Calculated properties

CCSD(T)//ωB97X-D3(BJ) predicts that the gas-phase dissociative electron attachment e⁻ + SiCl3(OMe) → SiCl2(OMe)⁻ + Cl (remark: not checked against measurements) has a thermodynamic threshold (T = 0 K) of 2.27 eV.
transition-state theory on optB88-vdW//r²SCAN+rVV10 gives the reaction [C6H15O3Si]* + HfI4 → I* + [C6H15O3Si]HfI3* at a full inhibitor layer of trimethoxy(propyl)silane (bound by Si(nPr)(OMe)3 → SiC6H15O3* + ½ H2; 1.9 per nm²) on clean Ru(0001) surface (1.57 nm² slab cell, gas phase at 10 Pa) (remark: not checked against measurements; from a constrained structure, not a true saddle; other bonds change too; the top may be a constrained point on the way into the layer; with estimated vibrations) a log10 of the net turnover frequency in s⁻¹ at 150 °C, neglecting competing reactions of 4.0, a log10 of the net turnover frequency in s⁻¹ at 250 °C, neglecting competing reactions of 3.9 and a log10 of the net turnover frequency in s⁻¹ at 350 °C, neglecting competing reactions of 3.5.
ωB97M-V/SMD//B3LYP-D4 with no outer waters gives the aqueous equilibrium [Co(H2O)6]²⁺ + C5H7O2⁻ ⇌ [Co(C5H7O2)(H2O)4]⁺ + 2 H2O (ligand, in any protonation state: acetylacetonate) (remark: this method missed its lab check; the method's mean absolute error on like measurements is 8.1 log units) a log K for binding at 25 °C of 14.4 and a standard molar Gibbs energy of reaction at 25 °C of -82.3 kJ mol⁻¹.
r²SCAN on r²SCAN+rVV10 geometries gives a surface O atom (bonded to 5 Al; 2.2 Å below the adsorbate-free surface's top heavy atom; one of 2 alike) beside reacted SiH2 (split into Si (on O) and 2 × H (on Al)) on bare (0001) surface of α-Al$_{2}$O$_{3}$ (0.73 nm⁻² coverage) (remark: other products may be lower) a ground-state Bader charge of O of -1.70 e, a Bader charge on core-ionised O, counting the hole's positive charge of -0.99 e and a range of initial-state O 1s core-level shifts among like atoms (max − min) of 0.20 eV.